According to RPBE, magnesium substituting for aluminum at the (211) twin boundary in θ-CuAl2 (one solute per 0.74 nm² of boundary area) (remark: not checked against measurements) has a min E_seg vs. substitutional solute in bulk CuAl2 (E_seg < 0: segregation favored) of -0.29 eV.
At the DFT-PBEsol level, Ti_Al at the Al-terminated θ-CuAl2(001)/O-terminated α-quartz SiO2(0001) coincidence interface (area per solute 1.08 nm², supercell with 3:5 surface cells, rotation angle 15°, in-plane strains in SiO2 of 3.5% and -0.4%) (remark: not checked against measurements; an idealized interface, with no sites tried inside the SiO2; the partner has distorted) shows a min E_seg vs. substitutional solute in bulk CuAl2 (E_seg < 0: segregation favored) of -0.21 eV.
At the RPBE level, Ti substituting for Cu at the coincidence interface of Al-terminated θ-CuAl2(001) with TiN(001) (one solute atom per 0.72 nm², matched at 1:4 surface cells, rotated by 0°, TiN strained by 0.3% and 0.3%) (remark: not checked against measurements; an idealized interface, with no sites tried inside the TiN) shows a min E_seg vs. substitutional solute in bulk CuAl2 (E_seg < 0: segregation favored) of -0.40 eV.